{"formula": "clean copper (111) versus OH-terminated amorphous SiO2 (4.1 OH/nm²)", "case": "initial uptake of tetrakis(dimethylamido)zirconium after the inhibitor butanethiol (100 Pa; a layer with a one-molecule gap in each cell wherever it stays), precursor at 10 Pa", "xc": "transition-state theory on rev-vdW-DF2//r2SCAN+rVV10 (no better than guessing on published processes)", "remark": "this method missed its lab check on sticking probabilities; first steps on ideal surfaces, not a film's selectivity; one patch of a glass that a learned potential made; the slab has a lower form; this approach missed its lab check on selectivity; uptake on SiO2 may be too high", "log10 of the uptake rate on Cu(111) over that on SiO2 (150 °C)": -33.9, "log10 of the uptake rate on Cu(111) over that on SiO2 (250 °C)": -29.0}